Calculated properties

Within DFT (r2SCAN), BCTh3 [C2/m, #12] is found to have a calculated density of 10.71 g/cm3, a ΔE vs. competing phases of 23 meV atom⁻¹, an E_coh of 6.65 eV/atom and a Fermi-level density of states of 0.82 per eV per atom.

H6Ti2V [I4/mmm, #139] was studied in DFT-PBE, where its calculated density equals 4.11 g/cm3, its ΔE vs. competing phases equals 0 meV atom⁻¹, its E_coh equals 3.68 eV/atom and its Fermi-level density of states equals 0.51 per eV per atom.

Within DFT (r2SCAN), Al5CeNi2 [Immm, #71] is found to have a calculated density of 4.89 g/cm3, a ΔE vs. competing phases of -23 meV atom⁻¹, an E_coh of 4.52 eV/atom and a Fermi-level density of states of 0.38 per eV per atom.

Within DFT-PBE, Mg2Pt2Sn [P-3m1] is found to have a calculated density of 9.42 g/cm3, an E_coh of 4.10 eV/atom and a Fermi-level density of states of 0.40 per eV per atom.

Within DFT (r2SCAN), InGaTe2 [Cm] is found to have a calculated density of 5.27 g/cm3.

Within DFT-PBE, CrCsFeO4 [P63, #173] is found to have a calculated density of 3.85 g/cm3, a ΔE vs. competing phases of 25 meV atom⁻¹, an E_coh of 4.93 eV/atom and a Fermi-level density of states of 0.19 per eV per atom.

Within DFT (r2SCAN), CoFeMnPt [F-43m, #216] is found to have a calculated density of 11.29 g/cm3, a ΔE vs. competing phases of 157 meV atom⁻¹, an E_coh of 4.91 eV/atom and a Fermi-level density of states of 0.47 per eV per atom.

Within DFT-PBE, ScTaIr2 [P42/mmc] is found to have a calculated density of 15.31 g/cm3, a ΔE vs. competing phases of 93 meV atom⁻¹, an E_coh of 7.44 eV/atom and a Fermi-level density of states of 0.75 per eV per atom.